hydroxylated α-Al2O3(0001) surface with 15.3 bridging OH groups per nm², C atom (in C7H11NZr; bonded to H, 2 C and Zr; one of 5 alike) of the adsorbed product of the step O-H* + O-Zr(C5H5)(NMe2)2* → (O)2Zr(C5H5)(NMe2)* + HNMe2 (earlier: ZrCp(NMe2)3 binds at O-H and loses NMe2 as HNMe2), coverage 0.73 per nm²; PBEsol ΔSCF on r²SCAN+rVV10 geometries (remark: not checked against measurements; the product may have lower forms); core-level C 1s binding-energy shift relative to C bonded to H, 2 C and Zr in gaseous ZrCp(NMe2)3: -1.38 eV
clean Mo(110), C atom (bonded to 3 H and C; one of 8 alike) of intact adsorbed Ta(NtBu)(NEt2)3, coverage 0.65 per nm²; RPBE ΔSCF on r²SCAN+rVV10 geometries (remark: not checked against measurements; the hole is probably overscreened in this small cell; a charge-transfer final state, so the main line may lie higher); core-level C 1s binding-energy shift (relative to C bonded to 3 H and C in gaseous Ta(NtBu)(NEt2)3, a weighted mean over 9 such atoms, after adding the adsorbate-free surface's work function): -0.05 eV
clean anatase TiO2(101) surface, C atom (bonded to H and 2 C) of intact adsorbed pyrrole, coverage 0.86 per nm²; HSE06 ΔSCF on r²SCAN+rVV10 geometries (remark: not checked against measurements); core-level C 1s binding-energy shift (relative to C bonded to H and 2 C in gaseous pyrrole): -0.38 eV
bare amorphous InGaZnO4 substrate, C atom (in a molecule with no bond to the surface; bonded to 3 H and Si; C-Si 1.86 Å; one of 3 alike) of intact adsorbed SiMe4, coverage 0.86 per nm²; r²SCAN ΔSCF on r²SCAN+rVV10 geometries (remark: not checked against measurements; one small patch, and a learned potential made the glass); core-level C 1s binding-energy shift (relative to C bonded to 3 H and Si in gaseous SiMe4): 0.42 eV; initial-state part of the C 1s shift (relative to C bonded to 3 H and Si in gaseous SiMe4): 1.23 eV; final-state (screening) part of the C 1s shift (relative to C bonded to 3 H and Si in gaseous SiMe4): -0.81 eV